Simulation summary

formula  method  remark  result  lab value
I-42d AgGaS2(110) on F-43m GaP(110)  r2SCAN+rVV10  this method missed its lab check  VBO (AgGaS2 − GaP) -0.14 eV; CBO (AgGaS2 − GaP) -0.34 eV  -
CuInSe2 (110)/cubic CdS (110) interface  r2SCAN+rVV10  -  VBO (CuInSe2 − CdS) 1.37 eV  the interface of CdS with CuInSe2 (chalcopyrite): valence band offset = 0.8 eV (in size, XPS)